DFT results

We ran r2SCAN on Ca4Pd5Y in #123 and found that its stiffness coefficient c11 is 102 GPa, its stiffness coefficient c12 is 50.8 GPa, its stiffness coefficient c13 is 43.9 GPa, its stiffness coefficient c33 is 98.1 GPa, its stiffness coefficient c44 is 26.7 GPa and its stiffness coefficient c66 is 28.8 GPa. We ran r2SCAN on Hf2S3 in #148 and found that its stiffness coefficient c15 is 4.4 GPa. We ran r2SCAN on Co4NbRu in #216 and found that its stiffness coefficient c11 is 352 GPa, its stiffness coefficient c12 is 170 GPa and its stiffness coefficient c44 is 104 GPa. When Ir3Ni5 in #65 is calculated with r2SCAN, the stiffness coefficient c44 is 135 GPa, the stiffness coefficient c55 is 167 GPa and the stiffness coefficient c66 is 180 GPa. We ran r²SCAN+rVV10 on Ag2ZnSiTe4 in I-4 and found that its stiffness coefficient c11 is 66.9 GPa, its stiffness coefficient c12 is 41.9 GPa, its stiffness coefficient c13 is 43.6 GPa, its stiffness coefficient c33 is 59.9 GPa, its stiffness coefficient c44 is 22.9 GPa and its stiffness coefficient c66 is 23.6 GPa. We ran r2SCAN on AuCaCuSi2 in #119 and found that its stiffness coefficient c11 is 178 GPa, its stiffness coefficient c12 is 40.5 GPa, its stiffness coefficient c13 is 77.2 GPa, its stiffness coefficient c33 is 196 GPa, its stiffness coefficient c44 is 56.7 GPa and its stiffness coefficient c66 is 32.7 GPa. When Ca2GaIrRh in #44 is calculated with r2SCAN, the stiffness coefficient c44 is 22.7 GPa, the stiffness coefficient c55 is 54.0 GPa and the stiffness coefficient c66 is 39.3 GPa. We ran r²SCAN+rVV10 on Bi3Te4 in #65 and found that its stiffness coefficient c11 is 48.6 GPa, its stiffness coefficient c12 is 13.9 GPa, its stiffness coefficient c13 is 47.6 GPa, its stiffness coefficient c22 is 96.6 GPa, its stiffness coefficient c23 is 12.5 GPa and its stiffness coefficient c33 is 60.5 GPa. When Y6Sb3As2Se in C2/m is calculated with r²SCAN+rVV10, the stiffness coefficient c11 is 169 GPa, the stiffness coefficient c12 is 25.9 GPa, the stiffness coefficient c13 is 27.6 GPa, the stiffness coefficient c22 is 135 GPa, the stiffness coefficient c23 is 62.4 GPa and the stiffness coefficient c33 is 133 GPa. We ran r2SCAN on Ir2La4S in #12 and found that its stiffness coefficient c44 is 18.9 GPa, its stiffness coefficient c55 is 18.5 GPa, its stiffness coefficient c66 is 12.9 GPa, its stiffness coefficient c15 is 0.7 GPa, its stiffness coefficient c25 is -2.5 GPa and its stiffness coefficient c35 is -1.0 GPa. When Ag2F4O2Ru in #12 is calculated with r²SCAN+rVV10, the stiffness coefficient c44 is 2.1 GPa, the stiffness coefficient c55 is 4.7 GPa, the stiffness coefficient c66 is 11.8 GPa, the stiffness coefficient c15 is 0.0 GPa, the stiffness coefficient c25 is -3.4 GPa and the stiffness coefficient c35 is -2.3 GPa. We ran r2SCAN on Ho3In5 in #63 and found that its stiffness coefficient c11 is 112 GPa, its stiffness coefficient c12 is 52.9 GPa, its stiffness coefficient c13 is 42.9 GPa, its stiffness coefficient c22 is 108 GPa, its stiffness coefficient c23 is 34.3 GPa and its stiffness coefficient c33 is 111 GPa. When Pt5InBi in P4/mmm is calculated with r2SCAN, the stiffness coefficient c11 is 218 GPa, the stiffness coefficient c12 is 149 GPa, the stiffness coefficient c13 is 146 GPa, the stiffness coefficient c33 is 212 GPa, the stiffness coefficient c44 is 46.3 GPa and the stiffness coefficient c66 is 84.9 GPa. We ran r²SCAN+U on MgO3V in #63 and found that its stiffness coefficient c44 is 19.5 GPa, its stiffness coefficient c55 is 24.5 GPa and its stiffness coefficient c66 is 19.3 GPa. We ran r2SCAN on Mg2(AsO4)F in Cc and found that its stiffness coefficient c46 is 3.8 GPa. We ran r2SCAN on InPO4·H2O in #2 and found that its stiffness coefficient c11 is 116 GPa, its stiffness coefficient c12 is 46.7 GPa, its stiffness coefficient c13 is 5.7 GPa, its stiffness coefficient c22 is 174 GPa, its stiffness coefficient c23 is 36.6 GPa and its stiffness coefficient c33 is 155 GPa.